Computed values

With GGA-PBEsol, we obtain for TiPt2Al5 (I4/mmm) a mean density of states in a window of roughly ±0.2 eV centred on E_F of 0.307 states/eV per atom.
With GGA-PBEsol, we obtain for orthorhombic Fe₇Pt (Pmmm, #47) a lowest zone-centre optic mode frequency (negative when imaginary) of 79.28 cm-1.
Calculations on V5Mo4 (P-3m1) (on the lattice of Nb5Mo4) with r²SCAN yield a mean density of states in a window of roughly ±0.2 eV centred on E_F of 1.201 states/eV per atom, a c11 of 121.7 GPa, a c12 of 91.01 GPa, a c13 of 93.88 GPa, a c33 of 132.3 GPa and a c44 of 39.98 GPa.
With r²SCAN, we obtain for μ-Nb6Co7 (R-3m) (at 10 GPa) a magnetization M of 0.29 Bohr magnetons per atom.